Within PBE0-D3(BJ), gaseous [Be(NMe2)2]2 is found to have a smallest Be-N interatomic distance, central atom to ligand of 1.530 Å, a longest Be–N distance from central atom to ligand of 1.693 Å, an IAO net atomic charge on the central beryllium atom of 1.55 e, a Bader partial charge on the Be centre of 1.69 e and an intramolecular distance between the two central atoms of 2.205 Å.
Within PBE0-D3(BJ), gaseous [Be(NEtMe)2]2 is found to have a smallest Be-N interatomic distance, central atom to ligand of 1.532 Å, a longest Be–N distance from central atom to ligand of 1.698 Å, an IAO net atomic charge on the central beryllium atom of 1.54 e, a Bader partial charge on the Be centre of 1.69 e and an intramolecular distance between the two central atoms of 2.202 Å.
Within PBE0-D3(BJ), gaseous [Be(NEt2)2]2 is found to have a smallest Be-N interatomic distance, central atom to ligand of 1.538 Å, a longest Be–N distance from central atom to ligand of 1.703 Å, an IAO net atomic charge on the central beryllium atom of 1.54 e, a Bader partial charge on the Be centre of 1.69 e and an intramolecular distance between the two central atoms of 2.202 Å.